When Wadsley–Roth Nb9O21(PO4) (space group I-4, No. 82) is calculated with r²SCAN, the calculated Kane energy parameter of the lowest vertical band-to-band transition is 0.04 eV. When Sr5In4N2 (space group Immm) is calculated with r2SCAN+rVV10, from the Fermi surface, the ⟨ωp⟩ is 3.36 eV. We ran r²SCAN on LiPt2Ga (space group I4/mmm) and found that its theoretical density is 14.26 g/cc, its E_hull (compound itself excluded from the hull) is -101 meV atom⁻¹, its cohesive energy is 4.74 eV per atom and its DOS at the Fermi level is 0.20 per eV per atom. We ran r²SCAN on NaAgAs2S4 (space group C2, No. 5) and found that its optical permittivity ε_opt is 9.12, its frequency of the lowest-lying optic mode at the zone centre is -11 cm⁻¹ and its highest Γ-point phonon frequency including LO–TO splitting is 381 cm⁻¹. When LiClF2 (space group R-3m, No. 166) is calculated with r²SCAN, the r2SCAN electronic dielectric constant is 2.59. When KPb2BiTe (space group R3m) is calculated with r2SCAN+rVV10, the total magnetic moment per atom is 0.0 μ_B/atom. We ran r2SCAN+rVV10 on LuZnAlC2 (space group P3m1) and found that its theoretical density is 7.92 g/cc and its cohesive energy is 5.39 eV per atom. When PaPtCd (space group P-62m, No. 189) is calculated with r²SCAN, the formation energy from the elements is -0.6 eV per atom. When CsBeP (space group C2/m) is calculated with r²SCAN, the optical permittivity ε_opt is 5.17, the frequency of the lowest-lying optic mode at the zone centre is 37 cm⁻¹ and the highest Γ-point phonon frequency including LO–TO splitting is 679 cm⁻¹. We ran PBEsol on PdPtTe2 (space group R3m, No. 160) and found that its resistivity ρ at 300 K is 15 uOhm cm. When K3TlF4 (space group R3m, No. 160) is calculated with r²SCAN, the theoretical density is 4.19 g/cc and the E_hull (compound itself excluded from the hull) is 16 meV atom⁻¹. When AgMoO2(AsO4) (space group Pna21, No. 33) is calculated with r2SCAN with independent particles and HSE06's gap, at long wavelengths, the long-wavelength birefringence in the independent-particle approximation is 0.197 and the zero-frequency IPA refractive index n(0) is 2.08.